Computed values

HSE06 gives the calcium yttrium zinc germanide CaYZn2Ge2 (P-3m1, No. 164) (using the CaYCu2Ge2 cell parameters) a calculated band gap of 0.00 eV. As measured, unstrained HfN (Fm-3m) has a band gap of 0 eV (a metal, no gap). PBEsol gives rock-salt HfN (Fm-3m) (+1.8% shear strain between [001] and [110]) a calculated band gap of 0.00 eV. HSE06 predicts that TaMoIr2 intermetallic (I-4m2, No. 119) has a calculated band gap of 0.00 eV. PBEsol predicts that Ag2PbSe2Te (Cmc21, No. 36) (using the Ag2SnSe2Te cell parameters) has a calculated band gap of 0.00 eV.